Simulation summary

* GaInPAs in Pmm2, orthorhombic: HSE (remark: doubtful: it includes the strain energy of another functional's geometry) formation energy per atom -0.39 eV/atom